{"compound": "InCl3", "system": "sheet", "method": "mTASK", "E_vac − E_VBM [eV]": 8.87}
{"compound": "monoclinic AlPS4", "space_group": "C2/m", "system": "sheet, 3 layers", "method": "r²SCAN+D3(BJ)", "E_vac − E_VBM [eV]": 6.40}
{"compound": "Cu2HgSiS3Se", "space_group": "Cm", "system": "(010) surface, 11.6 Å film", "method": "MS0", "E_vac − E_VBM [eV]": 5.61}
{"compound": "AgCd2GaSe4", "space_group": "Cm", "system": "(010) surface, 6.3 Å film", "method": "HSE06", "E_vac − E_VBM [eV]": 6.00}